Calculated properties

Formula  Space group  System  Functional  Formation energy for E<sub>F</sub> in the middle of the band gap [eV]
C<sub>10</sub>H<sub>6</sub>N<sub>2</sub>O<sub>4</sub>  P-1, No. 2  sulfur on the oxygen site, 2i site, fractional coordinates 0.29, 0.43, 0.92, in equilibrium with the competing phases the host would decompose into  r²SCAN+rVV10 with HSE06 band edges  -0.09
TeO3  R-3c  Mo on Te's site, in equilibrium with the phases into which the crystal would decompose  r²SCAN with HSE06 band edges  0.43
ThNF  R-3m  C on N's site, in the growth that favours it most  r²SCAN with HSE06 band edges  0.83
Sr<sub>3</sub>MgPtO<sub>6</sub>  R-3c, No. 167  antisite magnesium on the platinum sublattice, in the growth regime where the defect forms most readily  r²SCAN with HSE06 band edges  0.00